Calculated properties

CuV2O6 [P-1], (010) surface by r²SCAN+U (remark: perhaps lowered by a distortion) -> γ_surf 0.59 J m-2
TiVIr2 [Cmcm], (110) surface by r2SCAN meta-GGA -> γ_surf 2.66 J m-2
Nb2Ni3Ga [P63/mmc], (10-13) surface by r2SCAN meta-GGA -> γ_surf 2.36 J m-2
tetragonal Sr5Mn5O13 (strontium manganese oxide) [#83], (001) surface by r²SCAN+rVV10 (remark: may be polar) -> γ_surf 1.41 J m-2
Ca24ZrTi3O32 [Pm-3m], (211) surface by r2SCAN meta-GGA (remark: may be polar) -> γ_surf 1.55 J m-2
spinel CdLa2Se4(210) surface by r²SCAN+rVV10 -> γ_surf 0.62 J m-2
cubic Sr6PbO8 (strontium lead oxide) [#225], (111) surface by r2SCAN meta-GGA -> γ_surf 1.23 J m-2
monoclinic intermetallic Mg7Pd2Ga2(010) surface [#12] by r2SCAN meta-GGA -> γ_surf 0.98 J m-2
rhombohedral intermetallic Lu2MgNi9(01-12) surface [#160] by r2SCAN meta-GGA -> γ_surf 2.01 J m-2
H-LaBO3(10-1) surface by r2SCAN meta-GGA -> γ_surf 0.78 J m-2
rhombohedral intermetallic Zr2Zn3Al(11-23) surface [#166] by r2SCAN meta-GGA -> γ_surf 1.75 J m-2
tetragonal MgZnS2 (magnesium zinc sulfide) [#115], (112) surface by r2SCAN meta-GGA -> γ_surf 0.60 J m-2
B2 ScRh [Pm-3m], (221) surface by r2SCAN meta-GGA -> γ_surf 2.01 J m-2
cubic intermetallic WCr2(110) surface [#227], treated as non-magnetic by r2SCAN meta-GGA -> γ_surf 3.50 J m-2
hexagonal TiZnO3(0001) surface by r2SCAN meta-GGA -> γ_surf 0.73 J m-2
orthorhombic CaPd4P3 (calcium palladium phosphide) [#62], (013) surface by r2SCAN meta-GGA -> γ_surf 0.78 J m-2
ilmenite-type TiMnO3(0001) surface by r²SCAN+U -> γ_surf 0.92 J m-2
Sc5Rh2Ga4 [Pbam], (100) surface by r2SCAN meta-GGA -> γ_surf 1.50 J m-2
rhombohedral intermetallic Fe4Rh3(10-10) surface [#166] by r2SCAN meta-GGA -> γ_surf 2.21 J m-2
rhombohedral RbBO2(0001) surface [#167] by r2SCAN meta-GGA -> γ_surf 0.28 J m-2
Fe3Si [Fm-3m], (110) surface by r2SCAN meta-GGA -> γ_surf 2.13 J m-2
orthorhombic intermetallic Nb4Mo3Ru(112) surface [#47] by r2SCAN meta-GGA -> γ_surf 2.77 J m-2
monoclinic VAgOF4(011) surface [#14] by r2SCAN meta-GGA -> γ_surf 0.23 J m-2
monoclinic LiSr2Fe2N3 (lithium strontium iron nitride) [#15], (010) surface by r2SCAN meta-GGA -> γ_surf 1.15 J m-2
tetragonal CuFeSe2 (copper iron selenide) [#111], (100) surface by r2SCAN meta-GGA (remark: may be polar) -> γ_surf 0.90 J m-2
rhombohedral Cs4BaI6 (cesium barium iodide) [#167], (10-11) surface by r²SCAN+rVV10 -> γ_surf 0.22 J m-2
hexagonal NaNbO2 (sodium niobium oxide) [#194], (0001) surface by r2SCAN meta-GGA (remark: may be polar) -> γ_surf 1.92 J m-2
orthorhombic ZrPdAs (zirconium palladium arsenide) [#59], (010) surface by r2SCAN meta-GGA -> γ_surf 1.34 J m-2
rhombohedral K6PdGe2 (potassium palladium germanide) [#166], (10-11) surface by r2SCAN meta-GGA -> γ_surf 0.24 J m-2
orthorhombic intermetallic RuIr5(151) surface [#65] by r2SCAN meta-GGA -> γ_surf 2.94 J m-2
Sr2MgUO6 [P21/c], (10-1) surface by r2SCAN meta-GGA -> γ_surf 1.09 J m-2
Ti3SiN2 [P63/mmc], (10-12) surface by r2SCAN meta-GGA -> γ_surf 2.01 J m-2